First-principles data

With DFT (PBEsol), we obtain for phosphorus at the coincidence-site-lattice interface between copper (111) and tantalum-terminated rock-salt TaN(111) (one solute atom per 0.72 nm², matched at 13:9 surface cells, rotated by 13.9°, TaN strained by -2.3% and -2.3%) (remark: the same calculation in r2SCAN missed its lab check; an idealized interface, with no sites tried inside the TaN; the partner has distorted; the conductor would break within itself first) a Rice-Wang change in cleavage work per impurity atom (negative when embrittling), impurity left on the TaN side of the cleaved interface of -1.29 eV.